Calculated properties

hexagonal BN, ($\mathrm{O_{N}}$–$\mathrm{Si_{B}}$) defect complex, at the measured lattice, charge -2, C1 symmetry, atom: the defect's O, with 2 B as neighbours | r²SCAN | angle between two O–B bonds at the central oxygen atom: 139 degrees